BaLaN4 (C2) | PBEsol | density of states N(E) averaged over approximately E_F ± 0.2 eV 0.532 states/eV per atom | shear modulus (VRH average) 35.45 GPa | modulus of elasticity (Hill average) 93.02 GPa | orientationally averaged unscreened plasma frequency 4.669 eV | directionally averaged resistivity–mean free path product 11.73 10⁻¹⁶ Ω m² | isotropic Poisson ratio (VRH) 0.312
TiIrCu₂ (P4/nmm, No. 129) | LDA (VWN) | density of states N(E) averaged over approximately E_F ± 0.2 eV 0.620 states/eV per atom
Hf₃Fe₂Ni (P4/mmm, No. 123) | r2SCAN | density of states N(E) averaged over approximately E_F ± 0.2 eV 0.746 states/eV per atom
Ta₃TiW₄ (Cmmm, No. 65) | PBEsol | density of states N(E) averaged over approximately E_F ± 0.2 eV 0.993 states/eV per atom | shear modulus (VRH average) 67.24 GPa | modulus of elasticity (Hill average) 184.9 GPa | isotropic Poisson ratio (VRH) 0.375 | longitudinal sound speed in the polycrystalline material 4.456 km/s | transverse wave speed c_T in a polycrystalline solid 1.995 km/s
TaMoAu₂ (Cmmm, No. 65) | r2SCAN+SOC | density of states N(E) averaged over approximately E_F ± 0.2 eV 0.845 states/eV per atom | Fermi-surface average of v_F 4.210 10⁵ m/s
BaNi2Si (R-3m) | PBEsol | density of states N(E) averaged over approximately E_F ± 0.2 eV 0.738 states/eV per atom | Fermi-surface average of v_F 4.071 10⁵ m/s | shear modulus (VRH average) 28.72 GPa | modulus of elasticity (Hill average) 76.72 GPa | elastic constant C11 161.7 GPa | elastic constant C12 61.09 GPa
Co₃Si (Pm3̄m, No. 221) | HISS | density of states N(E) averaged over approximately E_F ± 0.2 eV 0.147 states/eV per atom | spin polarisation in the vicinity of the Fermi level 73.73 % | largest local magnetic moment (spin contribution) 1.720 μ_B
TiWGe (I4mm) | HSE06 | density of states N(E) averaged over approximately E_F ± 0.2 eV 0.294 states/eV per atom | Fermi-surface average of v_F 3.940 10⁵ m/s | shear modulus (VRH average) 114.0 GPa | modulus of elasticity (Hill average) 288.4 GPa | elastic constant C11 332.9 GPa | elastic constant C12 138.8 GPa
PdPt₅Ag₂ (Immm, No. 71), -1.6% uniaxial strain along [001] | r2SCAN+SOC | density of states N(E) averaged over approximately E_F ± 0.2 eV 0.862 states/eV per atom
TiSnTaSe₆ (P3m1, No. 156), +1% biaxial strain in the (10-10) plane | revTPSS | density of states N(E) averaged over approximately E_F ± 0.2 eV 0.346 states/eV per atom
A15 Nb₃Sn (Pm3̄n, No. 223), +1% uniaxial strain along [111] | r2SCAN | density of states N(E) averaged over approximately E_F ± 0.2 eV 1.374 states/eV per atom | strain energy per atom 0.675 meV/atom | σ (uniaxial, tension positive) 0.928 GPa
CaMg₃Au₄ (P4/mmm, No. 123) | LDA | density of states N(E) averaged over approximately E_F ± 0.2 eV 0.332 states/eV per atom
NbWSi (Fmmm, No. 69) | r2SCAN+SOC | density of states N(E) averaged over approximately E_F ± 0.2 eV 0.727 states/eV per atom
LaTi₂SnC (P4/mmm, No. 123) | WC | density of states N(E) averaged over approximately E_F ± 0.2 eV 1.025 states/eV per atom | spin polarisation in the vicinity of the Fermi level 6.85 % | largest local magnetic moment (spin contribution) 0.331 μ_B
Au₂ScBO₄ (I4̄, No. 82) | r2SCAN | density of states N(E) averaged over approximately E_F ± 0.2 eV 0.195 states/eV per atom
V₃Cu (Cmmm, No. 65), at 10 GPa | r2SCAN | density of states N(E) averaged over approximately E_F ± 0.2 eV 0.827 states/eV per atom | Fermi-surface average of v_F 3.598 10⁵ m/s
MnRu₂Bi (Fm3̄m, No. 225) | optB86b-vdW+SOC | density of states N(E) averaged over approximately E_F ± 0.2 eV 0.756 states/eV per atom | largest local magnetic moment (spin contribution) 3.500 μ_B | highest atom-resolved orbital moment m_L in absolute value 0.045 μ_B
CuIn₂ (Fm3̄m, No. 225) | LAK | density of states N(E) averaged over approximately E_F ± 0.2 eV 0.345 states/eV per atom | Fermi-surface average of v_F 12.74 10⁵ m/s
VNi2 (Cmcm) | r2SCAN | density of states N(E) averaged over approximately E_F ± 0.2 eV 0.684 states/eV per atom | spin polarisation in the vicinity of the Fermi level 0.32 % | largest local magnetic moment (spin contribution) 0.510 μ_B
AgYScAl (F-43m), on the lattice of MgYScAl | r2SCAN | density of states N(E) averaged over approximately E_F ± 0.2 eV 0.651 states/eV per atom | Fermi-surface average of v_F 3.343 10⁵ m/s | orientationally averaged unscreened plasma frequency 3.108 eV | directionally averaged resistivity–mean free path product 20.23 10⁻¹⁶ Ω m²
AuMg₄ (I4/mmm, No. 139) | r2SCAN+SOC | density of states N(E) averaged over approximately E_F ± 0.2 eV 0.326 states/eV per atom
BaPtSnGe₂ (I4mm, No. 107) | BEEF-vdW | density of states N(E) averaged over approximately E_F ± 0.2 eV 0.397 states/eV per atom
HfNb₂Mo₃ (Amm2, No. 38) | PBEsol | density of states N(E) averaged over approximately E_F ± 0.2 eV 0.876 states/eV per atom | shear modulus (VRH average) 69.19 GPa | modulus of elasticity (Hill average) 186.4 GPa | orientationally averaged unscreened plasma frequency 6.696 eV | directionally averaged resistivity–mean free path product 6.874 10⁻¹⁶ Ω m² | isotropic Poisson ratio (VRH) 0.347
CuCo2Al3 (P4/mmm) | r2SCAN | density of states N(E) averaged over approximately E_F ± 0.2 eV 0.372 states/eV per atom